Computed values

monoclinic zirconium dioxide [P2_1/c], (Sr_Zr + Cl_O) complex by r2SCAN (remark: Cl_O–Sr_Zr(+2) is lower with its parts further apart) => metastable (3+/2+) CTL above the VBM 0.32 eV
rhombohedral LAO, (N_O + Ca_La) complex by r2SCAN (remark: the host may rearrange around Ca_La–N_O(0)) => metastable (0/1−) CTL above the VBM 0.87 eV
α-quartz germania, (v_O + v_O) complex by HSE06 (remark: v_O–v_O(+4) may not be converged) => metastable (4+/3+) CTL above the VBM 3.08 eV, metastable (4+/3+) CTL below the CBM 2.47 eV
θ-aluminum oxide, (v_O + Hf_Al) complex by r2SCAN (remark: Hf_Al–v_O(+3) is lower with its parts further apart; Hf_Al–v_O(+2) is lower with its parts further apart) => metastable (3+/2+) CTL above the VBM 2.02 eV
monoclinic hafnia, (C_O + Ba_Hf) complex by HSE06 (remark: the host may rearrange around Ba_Hf–C_O(+4); Ba_Hf–C_O(+4) may not be converged) => metastable (5+/4+) CTL above the VBM 0.22 eV, metastable (5+/4+) CTL below the CBM 5.50 eV, metastable (4+/3+) CTL above the VBM 3.10 eV, metastable (4+/3+) CTL below the CBM 2.62 eV